Computed values

formula  symmetry  system  theory  remark  result
an isolated pair of neutral Na and Ni atoms  -  lowest electronic state found, relative to the separate atoms  scalar-relativistic CCSD(T)  not checked against measurements  interaction energy (1.1 Å apart) 28.56 eV; interaction energy (1.2 Å apart) 17.40 eV; interaction energy (1.3 Å apart) 10.75 eV; interaction energy (1.4 Å apart) 6.725 eV; interaction energy (1.5 Å apart) 4.210 eV; interaction energy (1.6 Å apart) 2.565 eV
substitutional In at the Nb site 4.1 Å below the Si-terminated NbSi2(10-12) surface  -  -  rev-vdW-DF2  this method missed its lab check on pure metals  substitution energy (In taken from gaseous InH3 minus 3/2 H2, Nb returned to solid Nb) 2.07 eV
amorphous In-Ga-Zn oxide (In:Ga:Zn = 4:2:3)  -  O atom (bonded to 2 In and 2 Zn; 3.57 Å from the defect) at an O vacancy holding two H (charge +2; as one H on metal and a hydroxyl; the missing O was bonded to 4 In; nearest metals In at 2.1 Å, In at 2.3 Å, In at 2.6 Å, In at 2.6 Å and In at 3.3 Å)  r²SCAN  not checked against measurements; a learned potential made the glass; without the cell's charged background, about 0.2 eV higher per unit of positive charge; with the core hole its sign may differ  initial-state O 1s binding-energy shift (relative to its element's mean in the defect-free film) -0.11 eV; initial-state O 1s binding-energy shift (relative to the same atom without the defect) 0.15 eV
the gas-phase reaction SiH2(PH3) → SiH2 + PH3  -  -  CCSD(T)//PBE0-D3(BJ)  not checked against measurements  bond dissociation enthalpy at 298 K 93.9 kJ/mol
pristine NiAl(110)  -  N atom (bonded to H and 2 C, and to Al of the surface) of intact adsorbed HNMe2, coverage 1.08 per nm²  RPBE ΔSCF on r²SCAN+rVV10 geometries  not checked against measurements  core-level N 1s binding-energy shift (relative to N bonded to H and 2 C in gaseous HNMe2, after adding the adsorbate-free surface's work function) 0.11 eV
gaseous NiCl2(thf)  -  thf: tetrahydrofuran  PBE0-D3(BJ)  -  dipole moment 6.31 D; HOMO energy -7.76 eV; theoretical HOMO-LUMO gap 4.43 eV; zero-point energy 318.8 kJ/mol; standard entropy at 298 K 444 J/(mol K); harmonic wavenumber of the strongest infrared band 456 cm-1
GaEt3 adsorbed on β-Si3N4(0001) with 6.0 OH and 6.0 NH per nm²  -  coverage 0.67 per nm², intact  r²SCAN+rVV10  the surface is metastable, as it has a lower form  shortest bond from adsorbate Ga to surface O 2.28 Å; largest change in Ga-C bond length on adsorption 0.016 Å
amorphous indium gallium zinc oxide with an atomic ratio of In:Ga:Zn = 3:1:2  -  O atom (bonded to 3 In; to 4 In without the defect; 2.84 Å from the defect) at an O vacancy (charge +2; the missing O was bonded to 3 In and 1 Zn; nearest metals In at 2.4 Å, In at 2.5 Å, In at 2.6 Å, Zn at 2.8 Å and In at 3.5 Å)  LAK on r²SCAN geometries  such values missed their lab check; a learned potential made the glass  quadrupole coupling C_Q of ¹⁷O 2.72 MHz
InN(0001) with adsorbed H  -  reaction GaH(g) + H* → GaH2* (insertion in a surface bond) at a surface In atom, H on three top atoms in four, 1.30 nm² cell  rev-vdW-DF2//r²SCAN+rVV10  not checked against measurements  adsorption energy before reaction (negative if bound) -2.17 eV; reaction energy (from the separated reactants to the product) -1.29 eV
P-doped amorphous SiO2 (PSG) with eight Si atoms for every P atom (simulation cell Si32P4O74)  -  reaction P=O + H2O → P(OH)-OH of one molecule with one P=O bond, mean over 3 typical bonds  r²SCAN+rVV10  barely checked against measurements; the glass is a bond-switching model; probably about 0.2 eV too low, to judge by coupled cluster on molecules  transition-state energy (relative to the free gas and the empty glass) 1.04 eV; activation barrier (from the molecule's lowest state beside the bond) 1.60 eV
amorphous SiO2 with 4.1 OH per nm²  -  reaction O-H* + HfI4 → O-HfI3* + HI at a full inhibitor layer of (dimethylamino)trimethylsilane (bound by SiMe3(NMe2) + H* → SiC3H9* + C2H7N; 2.8 per nm²), 1.45 nm² cell  rev-vdW-DF2//r²SCAN+rVV10  not checked against measurements; an unconfirmed saddle; one patch of a glass that a learned potential made; the slab has a lower form  transition-state energy (relative to the separated reactants) 1.82 eV; activation barrier (from the adsorbed state) 2.19 eV; shift of the transition-state energy by the inhibitor (inhibited less uninhibited surface, each at its best site) 2.40 eV
Aurivillius-phase SBT  Cmc2_1  Ga replacing Bi, in the growth that favours it most, with chemical potentials relative to the elements of -3.57 eV for Ga and -1.73 eV for Bi  r²SCAN with HSE06 band edges  a lower state may be missing; not checked against measurements  formation energy with Fermi level at valence band top (charge -1) 5.29 eV; formation energy with Fermi level at valence band top (charge -2) 8.55 eV
amorphous InGaZnO4 quenched at 3 K/ps  -  Ga atom (bonded to 4 O; 2.72 Å from the defect) at an O vacancy (charge +2; the missing O was bonded to 1 In and 2 Ga; nearest metals Ga at 2.2 Å, In at 2.5 Å, Ga at 2.7 Å, Ga at 3.2 Å and In at 3.7 Å)  r²SCAN  such values missed their lab check; a learned potential made the glass; includes a lasting rearrangement of the glass  quadrupole coupling C_Q of ⁷¹Ga 15.6 MHz; field-gradient asymmetry η 0.66
Co(0001) (clean surface)  -  ordered monolayer of the thiol C11H24S (R-SH → RS* + ½ H2, R = undecyl), 4.76 molecules per nm², 1 per cell  optB88-vdW on rev-vdW-DF2 geometries  not checked against measurements; noisy by about 0.05 eV  work function of the uncoated surface 5.24 eV
gaseous Ni(O2CH)⁻  -  anion of: (formato)nickel  ωB97M-V//ωB97X-D3(BJ)  a ground state's spin is unsure  ground-state spin multiplicity 3
Mo(110)-(2×1) with 0.5 ML of O in threefold hollow sites  -  Cl atom (bonded to Hf; one of 2 alike) of intact adsorbed HfCl4, coverage 0.89 per nm²  r²SCAN ΔSCF on r²SCAN+rVV10 geometries  its lab check passed, but had no case like this; at best metastable, as a reacted form is lower  core-level Cl 2p3/2 binding energy (from the Fermi level, calibrated to one measured line) 198.61 eV
PH2⁻ + CF3 channel of dissociative attachment to PH2(CF3) in the gas phase  -  -  B2GP-PLYP-D3(BJ)//ωB97X-D3(BJ)  not checked against measurements  thermochemical threshold energy at 0 K 1.86 eV
formation of Al(CH3CH(CH2)CH3)2* and Br* from Al(CH3CH(CH2)CH3)2Br* on the Al3Ti(110) slab terminated by Al atoms  -  -  optB88-vdW//rev-vdW-DF2  the same calculation in rev-vdW-DF2 missed its lab check  activation barrier from the adsorbed reactant 0.06 eV; energy of the transition state relative to the gas-phase reactant -1.38 eV
amorphous Al2O3 with 7.2 F per nm²  -  reaction SiMe3(NMe2) → SiMe3* + NMe2* (SiMe3(NMe2) = (dimethylamino)trimethylsilane), 1.11 nm² cell  r²SCAN+rVV10  not checked against measurements; a product has no bond to the surface, and might desorb; one patch of a glass that a learned potential made; the slab has a lower form  reaction energy (from the separated reactants to the adsorbed products) -0.90 eV
Pd_6/Gr  -  unreacted with the surface  GGA-PBEsol  the same calculation in r2SCAN+rVV10 missed its lab check  energy of the heaped or upright form less the flat-lying form -1.74 eV
gas-phase ligand-exchange reaction CoCl2 + AlH3 → CoHCl + AlH2Cl  -  -  collision-limit rate theory on ωB97M-V//ωB97X-D3(BJ)  not checked against measurements; no saddle was found, and the real rate may be far lower; the pair may be trapped as a complex  log10 of an upper bound on the rate constant in cm³ molecule⁻¹ s⁻¹ (100 °C, high-pressure limit) -9.4; log10 of an upper bound on the rate constant in cm³ molecule⁻¹ s⁻¹ (200 °C, high-pressure limit) -9.3; log10 of an upper bound on the rate constant in cm³ molecule⁻¹ s⁻¹ (300 °C, high-pressure limit) -9.3; log10 of an upper bound on the rate constant in cm³ molecule⁻¹ s⁻¹ (400 °C, high-pressure limit) -9.2
HCl* dissociation to Cl* and H* on the Si-terminated NiSi2(111) surface  -  -  harmonic transition-state theory on optB88-vdW//rev-vdW-DF2  the same calculation in rev-vdW-DF2 missed its lab check on barriers  log10 of the forward rate constant in s⁻¹ (200 °C) 9.8; log10 of the forward rate constant in s⁻¹ (300 °C) 10.1; log10 of the forward rate constant in s⁻¹ (400 °C) 10.4; log10 of the backward rate constant in s⁻¹ (300 °C, per site at unit coverages) -0.9; log10 of the reaction probability per collision from the gas (300 °C) -1.8
surface reaction MoO(H2O)N(ads) → MoON(ads) + H2O(ads) on Mo/N-terminated β-Mo2N(001)  -  -  optB88-vdW//rev-vdW-DF2  this method puts whole depositions too far uphill  reaction energy (each species adsorbed separately) 0.19 eV
alpha-gallium(III) nitride  -  Ga-site vacancy, charge -1, spin 1, about Cs symmetry, nucleus: N with 3 Ga at 1.86 to 1.87 Å, 3.48 Å from the atom with the most spin, mean of 2 alike  DD-PBE0 on HSE06 geometries  -  isotropic ¹⁴N hyperfine coupling a 4.06 MHz; axial ¹⁴N hyperfine coupling b (A∥ = a + 2b) 2.00 MHz; quadrupole coupling eQVzz/h of ¹⁴N -1.76 MHz; net spin on the atom (in its Voronoi cell) 0.082 electrons